Simulation summary

Q: What does HSE06@PBE give for an ultrathin sheet of PbSnO2 [P4/nmm, no. 129] (3L) (remark: doubtful)?
A: The ionization potential (IP) is 3.93 eV.

Q: What does DFT (LDA) give for the (010) surface of TiGeSi [Fdd2, no. 43] (d_slab = 8.5 Å)?
A: The WF is 4.06 eV.

Q: What does r2SCAN+SOC give for the (110) surface of BiPdHf [I4mm, no. 107] (d_slab = 11.9 Å)?
A: The WF is 3.94 eV.

Q: What does DFT-PBE give for a neutral O interstitial in KBa3Ru2O9 [P63/mmc] (30-atom cell)?
A: The total spin moment per cell is 8 Bohr magnetons and the max. atomic spin moment ms is 1.203 Bohr magnetons.